DFT results

According to LDA, RuS₄W (#14) (5 GPa) has an electronic DOS in a window of about ±0.4 eV centered on the Fermi energy of 0.634 states/eV per atom.
According to PBE, Ag₃InO₂ (#166) has a calculated E_gap of 0.00 eV.
At the PBEsol level, cubic BaTiO3 (Pm-3m) (+3% biaxial strain in the (001) plane, other dimensions held) shows a calculated Eg (direct) of 1.708 eV. In experiments on unstrained BaTiO3 (Pm-3m), the band gap is 3.41 eV (thermal gap from high-temperature equilibrium conductivity (above 600 C), conductivity minimum vs PO2).
At the PBE+D3(BJ) level, MoSSe (#164) shows a G_VRH of 42.99 GPa, a polycrystalline Young's modulus (Hill) of 103.8 GPa, a C11 of 207.3 GPa, a C12 of 47.15 GPa and a C13 of 12.35 GPa.
According to PBE, Mg2AgBiO4 (Pmc21) has a ΔEf of -1.53 eV per atom.
According to revTPSS, FeGa₄O₈Zn (#216) (9 GPa) has a net magnetization of 0.29 Bohr magnetons per atom.
At the r2SCAN level, an isolated sheet of As₄I₃P₃ shows a calculated E_gap of 0.33 eV.
According to PBEsol, AuBi₂PdSn₆ (#3) (+2.4% equibiaxial strain in (100), other strain components zero) has an energy difference ΔE with respect to the unstrained lattice of 11.39 meV/atom and an average of the two in-plane principal stresses (tension taken as positive) of 2.880 GPa.
According to r2SCAN, an isolated sheet of Se₂W (ε_biax = +2% in plane) has an ionization potential of 5.44 eV.
At the PET-OMAD-S (machine-learned potential) level, BiO₄Sb (#88) shows a lowest zone-center optical phonon frequency (negative if imaginary) of 58.44 cm⁻¹.
According to PBE, an isolated sheet of Mo₃S₄Se₂ has an avg. NN distance rNN of 2.439 Å, an out-of-plane distance between the outermost atoms of 3.297 Å, a unit-cell parameter a of 3.227 Å, a lattice parameter b of 16.75 Å and an average distance from the Mo site to its 6 nearest neighbors of 2.456 Å.
At the PBEsol level, CdPb₃Te₄ (#139) shows an average volume per atom of 31.9 Å³ per atom.
According to PBE+U, Na2Ti7Cr2O19 (C2/m) has a largest atomic spin magnetic moment of 2.210 μB.
According to MACE-MPA-0 (machine-learned potential), CoPtSi₂ (#31) (remark: without LO-TO splitting) has a highest-frequency Γ mode without LO–TO splitting of 422 cm⁻¹.
According to optB88-vdW, CoNi₂Pd (#10) has a net magnetization of 0.84 Bohr magnetons per atom.
According to PBE, Bi2RuFeO6 (R3) (-1.6% uniaxial strain along [0001]) has an electronic DOS in a window of about ±0.2 eV centered on the Fermi energy of 0.712 states/eV per atom, a largest atomic spin magnetic moment of 3.683 μB and a uniaxial stress (tension positive) of -0.808 GPa.